DFT results

| Compound | Symmetry | Method | Calculated energy band gap [eV] |
|---|---|---|---|
| ScBiO4 | P2/c | DD-r2SCANH+SOC | 3.10 |